First-principles data

r2SCAN run on a-InGaZnO4 cooled at a rate of 3 × 10¹² K/s, O atom (bonded to 2 In and 1 Zn; 3.06 Å from the defect) at interstitial H (charge -1; as H on metal; nearest metals Zn at 1.8 Å, In at 2.0 Å, In at 2.4 Å, Ga at 2.7 Å and Ga at 2.7 Å) (remark: such values missed their lab check; a learned potential made the glass; usually not the lowest form at this charge) finished: C_Q(¹⁷O) = 5.61 MHz, η_Q = 0.43